Relaxed structures from a DFT study of these cases:
- the reaction Hf(OH)* + F* + H2O(g) → Hf(OH)2* + HF(g) at a top Hf atom (originally bonded to 6 F; already out on the surface, 6.3 Å from its lattice site) on fluorinated monoclinic HfO2(-111), with 18.3 F per nm²
- the reaction Hf(OH)2* + 2 F* → Hf vacancy + HfF2(OH)2(g) at a top Hf atom (originally bonded to 6 F; already out on the surface, 6.3 Å from its lattice site) on fluorinated monoclinic HfO2(-111), with 18.3 F per nm²
- the reaction Hf* + 4 F* → Hf vacancy + HfF4(g) at a top Hf atom (originally bonded to 6 F; already out on the surface, 6.3 Å from its lattice site) on fluorinated monoclinic HfO2(-111), with 18.3 F per nm²
- the reaction Hf* + 4 F* + 2 H2O(g) → Hf vacancy + HfF2(OH)2(g) + 2 HF(g) at a top Hf atom (originally bonded to 6 F; already out on the surface, 6.3 Å from its lattice site) on fluorinated monoclinic HfO2(-111), with 18.3 F per nm²
- a top Hf atom (originally bonded to 6 F; already out on the surface, 6.3 Å from its lattice site) carrying 1 OH (the surface has 1 F fewer) on fluorinated monoclinic HfO2(-111), with 18.3 F per nm²
- a top Hf atom (originally bonded to 6 F; already out on the surface, 6.3 Å from its lattice site) carrying 2 OH (the surface has 2 F fewer) on fluorinated monoclinic HfO2(-111), with 18.3 F per nm²

They can include metastable forms and reference structures, such as a clean host or a free molecule. Learned potentials proposed many of the starting structures, and made any amorphous part.

A slab (F46H2Hf36O50), relaxed in r2SCAN+rVV10 with the first 48 atoms held:
134
Lattice="11.8704 0 0 -4.9449 11.0328 0 0 0 30" pbc="T T F"
F 9.338 1.95 6.002
F 3.736 5.632 6
F -1.868 9.308 6
F 6.496 1.331 6.55
F 0.893 5.012 6.549
F 7.156 8.689 6.55
F 2.478 2.904 6.79
F 8.741 6.584 6.793
F 3.136 10.257 6.793
F -0.059 2.375 6.91
F 6.208 6.051 6.912
F 0.603 9.726 6.913
F 7.902 3.656 7.112
F 2.297 7.333 7.113
F -3.308 11.009 7.113
F 10.588 0.273 7.436
F 4.982 3.952 7.436
F -0.624 7.63 7.437
O 4.238 0.622 7.831
Hf 9.644 2.478 7.787
O -1.368 4.301 7.831
Hf 4.039 6.155 7.787
O 4.898 7.978 7.832
Hf -1.566 9.832 7.787
Hf 6.326 0.195 8.047
Hf 0.721 3.875 8.045
Hf 6.986 7.552 8.046
Hf 3.796 2.488 8.232
Hf -1.809 6.166 8.234
Hf 4.457 9.844 8.233
F 8.348 0.873 8.5
F 2.743 4.551 8.499
F -2.862 8.229 8.502
Hf 0.484 0.349 8.714
Hf 6.749 4.027 8.713
Hf 1.143 7.705 8.713
F 1.806 2.053 8.871
O 5.873 2.157 8.941
F 8.072 5.729 8.873
O 0.267 5.835 8.941
F 2.467 9.407 8.875
O 6.533 9.512 8.942
O -0.677 2.062 9.205
O 5.588 5.74 9.205
O -0.017 9.419 9.206
O 8.494 3.226 9.455
O 2.889 6.904 9.455
O -2.716 10.583 9.456
O 3.791 2.897 10.186
O -1.786 6.571 10.187
O 4.483 10.307 10.155
O 6.598 0.194 10.477
O 1.015 3.874 10.533
O 7.26 7.559 10.482
O 0.215 0.267 10.804
O 6.475 3.944 10.818
O 0.879 7.608 10.825
Hf 5.482 1.984 11.105
Hf -0.103 5.651 11.121
Hf 6.154 9.333 11.095
O 4.846 7.784 11.209
O 4.207 0.411 11.269
Hf -0.271 2.303 11.261
O -1.379 4.089 11.295
Hf 5.964 6.002 11.298
Hf 0.368 9.676 11.303
Hf 8.538 3.509 11.519
Hf 2.931 7.162 11.487
O -1.571 9.028 11.541
Hf -2.678 10.829 11.512
O 9.667 1.701 11.607
O 4.001 5.366 11.555
Hf 8.373 0.116 11.702
Hf -2.862 7.472 11.727
Hf 2.791 3.748 11.804
O 8.019 5.557 11.981
O 2.428 9.229 11.997
O 1.756 1.816 12.078
O 7.235 1.897 12.283
O -3.973 9.266 12.301
O 1.623 5.598 12.386
O 5.07 10.161 12.618
O 4.487 2.845 12.683
O -1.13 6.521 12.708
F -0.145 2.67 13.326
O 5.967 6.353 13.322
O 0.427 9.935 13.378
O 8.675 3.698 13.583
O 3.201 7.385 13.596
O -2.265 10.947 13.599
O -3.22 7.354 13.843
O 8.024 0.011 13.893
O 2.391 3.635 13.938
O 0.166 0.1 14.131
Hf 7.608 5.401 14.084
Hf 2.162 9.17 14.093
Hf 1.478 1.62 14.219
Hf 7.68 2.109 14.434
F 0.748 7.412 14.41
Hf 2.105 5.67 14.505
F 6.174 8.749 14.511
F 5.63 1.308 14.625
F 9.757 1.688 14.617
O 6.446 3.76 14.593
Hf -3.575 9.369 14.561
Hf 5.172 10.761 14.602
F -0.001 5.005 14.652
Hf -1.318 6.891 14.67
Hf 4.501 3.354 14.771
O 4.071 5.295 14.887
O -1.517 8.823 15.042
Hf 4.867 7.133 15.149
Hf -0.697 10.68 15.11
F 3.323 1.679 15.221
F 3.952 9.186 15.316
F 9.221 5.529 15.408
F 6.644 6.187 15.716
F 1.162 9.742 15.742
F 2.722 7.146 15.895
F -2.931 10.882 15.869
O 0.505 2.339 15.985
F 7.94 8.529 16.233
F 7.71 1.653 16.274
H 0.048 1.584 16.406
O 1.777 4.794 16.381
F 5.772 10.902 16.434
F -0.643 6.242 16.604
F 4.587 3.277 16.678
F 9.911 3.436 16.727
Hf -0.208 4.176 16.771
F 4.39 0.014 16.952
F 5.001 7.471 16.997
H 2.437 4.91 17.075
F 0.168 4.062 18.595

A slab (F46H2Hf36O50), relaxed in r2SCAN+rVV10 with the first 48 atoms held:
134
Lattice="11.8704 0 0 -4.9449 11.0328 0 0 0 30" pbc="T T F"
F 9.338 1.95 6.002
F 3.736 5.632 6
F -1.868 9.308 6
F 6.496 1.331 6.55
F 0.893 5.012 6.549
F 7.156 8.689 6.55
F 2.478 2.904 6.79
F 8.741 6.584 6.793
F 3.136 10.257 6.793
F -0.059 2.375 6.91
F 6.208 6.051 6.912
F 0.603 9.726 6.913
F 7.902 3.656 7.112
F 2.297 7.333 7.113
F -3.308 11.009 7.113
F 10.588 0.273 7.436
F 4.982 3.952 7.436
F -0.624 7.63 7.437
O 4.238 0.622 7.831
Hf 9.644 2.478 7.787
O -1.368 4.301 7.831
Hf 4.039 6.155 7.787
O 4.898 7.978 7.832
Hf -1.566 9.832 7.787
Hf 6.326 0.195 8.047
Hf 0.721 3.875 8.045
Hf 6.986 7.552 8.046
Hf 3.796 2.488 8.232
Hf -1.809 6.166 8.234
Hf 4.457 9.844 8.233
F 8.348 0.873 8.5
F 2.743 4.551 8.499
F -2.862 8.229 8.502
Hf 0.484 0.349 8.714
Hf 6.749 4.027 8.713
Hf 1.143 7.705 8.713
F 1.806 2.053 8.871
O 5.873 2.157 8.941
F 8.072 5.729 8.873
O 0.267 5.835 8.941
F 2.467 9.407 8.875
O 6.533 9.512 8.942
O -0.677 2.062 9.205
O 5.588 5.74 9.205
O -0.017 9.419 9.206
O 8.494 3.226 9.455
O 2.889 6.904 9.455
O -2.716 10.583 9.456
O 3.792 2.9 10.186
O -1.786 6.573 10.186
O 4.485 10.311 10.155
O 6.599 0.192 10.478
O 1.017 3.874 10.536
O 7.262 7.56 10.484
O 0.215 0.267 10.806
O 6.475 3.946 10.817
O 0.882 7.61 10.826
Hf 5.48 1.984 11.104
Hf -0.105 5.653 11.121
Hf 6.156 9.333 11.097
O 4.846 7.785 11.199
O 4.207 0.41 11.261
Hf -0.268 2.303 11.264
O -1.378 4.089 11.29
Hf 5.965 6.003 11.3
Hf 0.37 9.677 11.304
Hf 8.541 3.511 11.512
Hf 2.935 7.164 11.484
O -1.569 9.031 11.544
Hf -2.677 10.832 11.515
O 9.67 1.701 11.615
O 4.004 5.364 11.56
Hf 8.376 0.115 11.702
Hf -2.859 7.475 11.729
Hf 2.793 3.744 11.805
O 8.02 5.556 11.981
O 2.433 9.232 12.001
O 1.756 1.819 12.081
O 7.24 1.9 12.271
O -3.973 9.268 12.304
O 1.626 5.599 12.384
O 5.067 10.155 12.619
O 4.479 2.827 12.685
O -1.136 6.521 12.702
F -0.149 2.662 13.332
O 5.971 6.371 13.321
O 0.438 9.954 13.377
O 8.692 3.693 13.581
O 3.206 7.378 13.587
O -2.263 10.948 13.6
O -3.216 7.354 13.846
O 8.03 0.026 13.914
O 2.389 3.641 13.944
O 0.167 0.106 14.143
Hf 7.614 5.41 14.077
Hf 2.165 9.164 14.096
Hf 1.483 1.625 14.228
Hf 7.684 2.127 14.408
F 0.744 7.43 14.365
O 6.436 3.772 14.497
Hf 2.094 5.677 14.486
F 6.181 8.751 14.522
F -0.013 5.03 14.635
Hf -3.568 9.371 14.566
Hf 5.18 10.759 14.604
F 5.671 1.305 14.653
F 9.754 1.69 14.67
Hf -1.311 6.885 14.673
Hf 4.505 3.363 14.773
O 4.056 5.295 14.909
O -1.509 8.827 15.038
Hf -0.689 10.682 15.105
F 3.341 1.679 15.213
Hf 4.861 7.127 15.154
F 3.949 9.178 15.3
F 9.23 5.513 15.408
F 6.637 6.168 15.716
F 1.171 9.747 15.742
F 2.679 7.155 15.872
F -2.937 10.897 15.869
O 0.574 2.385 15.997
F 7.958 8.524 16.237
F 7.769 1.978 16.325
F 1.774 4.809 16.315
H 0.17 1.637 16.475
F 5.721 10.864 16.451
F 4.768 3.185 16.644
F -0.597 6.266 16.594
Hf -0.187 4.197 16.846
F 4.392 0.008 16.949
F 5.002 7.504 16.988
H 9.184 2.904 17.132
O 9.989 3.43 17.064
F 0.417 4.155 18.61
